Computed values

mBEEF predicts that Au_Bi (5-fold site) in BaAg2Bi2 [Cmme, no. 67] (1 out of 12) (remark: doubtful: it includes the strain energy of another functional's geometry) has a substitution energy of 0.39 eV.

HSE06 predicts that Hf_Fe in rhombohedral BiFeO3 [R3c, no. 161] (1 out of 6) (remark: doubtful: it includes the strain energy of another functional's geometry) has a substitution energy of -4.16 eV.

PET-MAD-S 1.6 (machine-learned potential) predicts that Zn substituting for Hg in Pd5HgP [P4/mmm] (1 in 4) has a substitution energy of -0.59 eV.

LDA gives Si_C in MAX-phase Nb2GaC (1 out of 8) (remark: doubtful: it includes the strain energy of another functional's geometry) a substitution energy of 3.26 eV.

mBEEF gives Au_Pd in Zr2PdAl3 [P6_3/mmc, no. 194] (1 out of 6) (remark: doubtful: it includes the strain energy of another functional's geometry) a substitution energy of 0.19 eV.

PBEsol predicts that Sc_Y in YZrHCl [R3m, no. 160] (1 out of 7) has a substitution energy of -0.14 eV.

r²SCAN+rVV10 gives Fe_Mn (next to 6 Al and 6 Mn) in rhombohedral Mn5Al8 (1 out of 10) (remark: doubtful: it includes the strain energy of another functional's geometry) a substitution energy of 0.08 eV.

r²SCAN+rVV10 gives Zr substituting for Hf in HfNi2Cu [I4/mmm] (1 in 8) a substitution energy of 0.20 eV.

rVV10 gives P_S (site 1 of 3) in PtTa2S6 [C2/m, no. 12] (1 out of 18) a substitution energy of 1.62 eV.

r²SCAN+SOC predicts that Ga_B (9-fold site) in ZrNbB2 [C2, no. 5] (1 out of 14) has a substitution energy of 1.76 eV.

rVV10 gives Cl_S (site 3 of 3) in TaMo3S6Se2 [P-6m2, no. 187] (1 out of 18) a substitution energy of 0.85 eV.

MACE-MPA-0 (machine-learned potential) gives Co_Ni (site 2 of 3) in Y2Ni4ZnAs3 [C222, no. 21] (1 out of 12) a substitution energy of 0.27 eV.